Calculated properties

- LiMnCl3 (R-3): PBEsol Poisson's ratio (Hill average) 0.309, longitudinal speed of sound in a polycrystal 4.451 km/s, transverse speed of sound in a polycrystal 2.338 km/s, elastic Debye temperature 287.9 K